InCu₃O₂ (R3̄m, no. 166), P = 7.5 GPa by PBE -> average DOS within approximately ±0.2 eV of the Fermi level 0.109 states/eV per atom
MoSi2-type Au₂Al (I4/mmm, no. 139), P = 8 GPa by PBEsol -> average DOS within approximately ±0.2 eV of the Fermi level 0.231 states/eV per atom, average Fermi velocity 11.61 10⁵ m/s